DFT results

compound  space group  case  functional  remark  result
cadmium cyanamide  P6₃/mmc  -  Hartree-Fock  -  calculated band gap 10.64 eV
HfCrRuAl  F-43m  +1.6% (111) biaxial strain  r2SCAN+SOC  -  net magnetic moment 0.75 μB/atom
C5FeO5  C2/c  at 4 GPa  r2SCAN+D3(BJ)  doubtful: two programs disagree under rVV10  mean electron effective mass 3.47 m_e
YCo  Cmcm  lattice fixed to that of YAl  HSE06  doubtful: it relaxed to a cell whose proportions differ from the given one's by over 8%  density of states within about 0.2 eV of the Fermi level 0.666 states/eV per atom; spin polarisation near the Fermi level -24.43 %; largest spin moment on one atom 2.081 μB
TiFe₅Co₃  Imm2  -  SevenNet-l3i5 (machine-learned potential)  -  volume 11.7 Å³/atom
Rb₂Cu₂STe  Amm2  -  PET-MAD-S 1.6 (machine-learned potential)  without LO-TO splitting  highest zone-center phonon frequency 401 cm-1
tantalum disulfide  -  two-dimensional crystal  rev-vdW-DF2  -  calculated band gap 0.00 eV
C₁₀H₆Se₂  P-1  lattice fixed to that of C₁₀H₆S₂  rVV10  -  calculated band gap 2.02 eV